DFT results

## Ba₅BiGe₂ in Fmmm, Al atom occupying a Ge lattice site (AlGe), 1 in every 8 substituted
DFT-PBEsol results
D(E) averaged from about 0.4 eV below to about 0.4 eV above EF: 0.639 states/eV per atom

## CaGe₂PdPt in Cmme, As atom occupying a Ge lattice site (AsGe) (5-fold site), 1 in every 12 substituted
DFT-PBEsol results
substitution energy E_sub: -0.1 eV